Computed values

an In vacancy with added 2 H near the interface of amorphous HfO2 on amorphous In3GaZn2O8, 3.2 Å into the amorphous In3GaZn2O8 from interface 1 by hybrid DFT (HSE06) (remark: one site in one model; includes a wider rearrangement of the stack; a broken-symmetry spin state; not checked against measurements) -> dissociation energy into 2 separate interstitial H atoms 6.3 Å into amorphous In3GaZn2O8 (positive if bound), Fermi level at the valence band maximum of amorphous In3GaZn2O8 -1.16 eV